[transition-state theory on HSE06-D3(BJ)//r²SCAN+rVV10 with a CCSD(T) cluster correction] hydroxylated α-cristobalite SiO₂(101) (single silanols, 4.9 OH/nm²), reaction O-SnBr3* + NH3 → O-SnBr2(NH2)* + HBr (co-reactant's ligand exchange; following O-H* + SnBr4 → O-SnBr3* + HBr; the grafted Sn is bonded to one O of the surface), 1.63 nm² supercell (remark: r2SCAN+rVV10 missed its lab check on barriers; the products lie above the transition state): log10 of the barrier-crossing rate in s⁻¹ per vacant site from the gas phase at 200 °C and 1 Torr = -2.4, log10 of the barrier-crossing rate in s⁻¹ per vacant site from the gas phase at 300 °C and 1 Torr = -1.8, log10 of the barrier-crossing rate in s⁻¹ per vacant site from the gas phase at 400 °C and 1 Torr = -1.4, log10 k for the surface reaction of the adsorbed reactant (k in s⁻¹, 100 °C) = -6.1, log10 k for the surface reaction of the adsorbed reactant (k in s⁻¹, 200 °C) = -2.2, log10 k for the surface reaction of the adsorbed reactant (k in s⁻¹, 300 °C) = 0.4